Formula; Symmetry; Theory; Minimum optical phonon frequency ω_min at the Γ point (imaginary modes negative) [cm^-1]
fluorite MgF2; Fm-3m; PET-OMAD-S (machine-learned potential); 255.6